Calculated properties

ordered CaAl3.5Ga0.5O7 (No. 1) by GGA-PBE → Hill shear modulus 43.91 GPa, polycrystalline Young's modulus (Hill) 116.3 GPa, ω_max(Γ) of the simulation cell 896.7 cm^-1, enthalpy of mixing ΔH_mix from the C2/c end members CaGa4O7 and CaAl4O7 1.499 meV atom⁻¹, VRH Poisson's ratio 0.324, longitudinal wave velocity of the polycrystalline aggregate 7.489 km/s